formula & symmetry & case & functional & formation energy from the elements [eV/atom] & experiment \\
\hline
TaCrScO7 & Fdd2 & - & r2SCAN+rVV10 & -2.74 & - \\
Na15Sn4ReO18F2 & P2 & - & r2SCAN+rVV10 & -2.04 & - \\
SnZrHfO6 & P42nm & - & r2SCAN+rVV10 & -3.14 & - \\
RuMn3TiP4 & Pnma & - & r2SCAN+rVV10 & -0.71 & - \\
Mn7HfO12 & Pa-3 & - & r2SCAN+U & -2.27 & - \\
Cu3InO3 & P-1 & - & DFT (r2SCAN) & -0.90 & - \\
ZnS & R3m & no spin & r2SCAN+rVV10 & -0.66 & ZnS (sphalerite, F-43m): formation enthalpy -205.98 kJ/mol (298.15 K) \\
Ba2GaSe3 & P21/c & - & DFT (r2SCAN) & -1.79 & - \\